First-principles data

At the r2SCAN+rVV10 level, an O atom (in C4H13HfN2O; bonded to H and Hf; accepting an H bond from O) of the adsorbed product of the step O-Hf(C5H5)(NMe2)2* + H2O → O-Hf(NMe2)2(OH)* + CpH (earlier: HfCp(NMe2)3 binds at O-H and loses NMe2 as HNMe2) on (101)-oriented α-cristobalite SiO₂ with a single-silanol surface concentration of 4.9 × 10¹⁴ cm⁻² (at a coverage of 0.61/nm²) (remark: the product may have lower forms) shows an O-H bond distance of 0.96 Å, an O-Hf bond distance of 2.05 Å, a H-to-acceptor distance in the hydrogen bond received from oxygen of 1.85 Å and a height along the surface normal, measured from the adsorbate-free slab's topmost heavy atom of 1.5 Å.